Simulation summary

Ga5PSb4 in I-4 by HSE06@PBE => calculated band gap 1.0 eV
ordered Ta0.5Nb0.5P in #5 by AM05 (remark: doubtful: it includes the strain energy of another functional's geometry) => formation energy -1.1 eV/atom